AgZn on AlP(001) | r²SCAN with HSE06 band edges (remark: this method failed its lab check) | electron barrier: 0.91 eV | hole barrier: 1.35 eV
C in place of Si at the interface of Y3Si5(0001) on Si(111), 0.65×10¹⁴ per cm² | r2SCAN meta-GGA (remark: another sort of site lies lower; an idealized interface; this method failed its lab check) | segregation energy (from the interior of Si): -0.06 eV | segregation energy (from the interior of Y3Si5): -0.63 eV | shift of the electron barrier (doped less clean): 0.01 eV
Al0.3125Ga0.6875As/ZnSe0.9375Te0.0625 on Ge(110) | HSE06 + SOC | hole barrier from the first layer into the second: 0.678 eV | theoretical first layer's gap: 1.719 eV | theoretical second layer's gap: 2.186 eV
orthorhombic La3TaO7 (001)/tetragonal CdZnTe2 (100) [zincblende (110)] heterostructure | r²SCAN+rVV10 with HSE06 band edges | valence offset (film less substrate): -2.45 eV | conduction offset (film less substrate): 0.95 eV
HfW2/Ge (001) stack | r2SCAN meta-GGA | interface energy: 0.58 J/m²
P63/mmc Ho(10-10) on I41/a BaWO4(001) | r²SCAN+rVV10 (remark: this method failed a lab check: work of separation) | work of separation: 1.46 J/m²
monolayer TiS3 on ZrSiS | r²SCAN+rVV10 | unrelaxed work of separation: 0.344 J/m² | spacing: 3.144 Å | work function of the contact: 4.843 eV | change of vacuum level on adding the sheet: 0.198 eV
LaH2/AlGaN2 (10-10) stack | r2SCAN meta-GGA | interface energy: 0.45 J/m²
amorphous Ta0.8Nb0.2O2.5/GaN stack | dielectric-dependent PBE0 (remark: a learned potential made the glass) | theoretical insulator gap: 5.539 eV
interface of SrZr0.75Sn0.25O3 with BiScO3, coherently strained to (001)-oriented BiScO3 | a dielectric-dependent hybrid + SOC (remark: this method failed a lab check: barrier for electrons) | electron barrier from the first layer into the second: -1.523 eV
tetragonal BaZrN2 (001)/cubic Ca3SnO (100) heterostructure | r²SCAN+rVV10 with HSE06 band edges | valence offset (film less substrate): -2.62 eV | conduction offset (film less substrate): -0.87 eV
Ni(111) on HfSiO4(100) (zircon structure) | r²SCAN+rVV10 | spacing: 1.86 Å